{"formula": "WMo2Al", "sg": "P42/mmc", "xc": "HSEsol", "electronic DOS in a window of about ±0.4 eV centered on the Fermi energy [states/eV per atom]": 0.354}
{"formula": "ordered BaGa0.5Al0.5", "sg": "#160", "case": "neutral missing gallium atom, 28-atom cell", "xc": "HSE06 hybrid DFT", "electronic DOS in a window of about ±0.4 eV centered on the Fermi energy [states/eV per atom]": 0.726}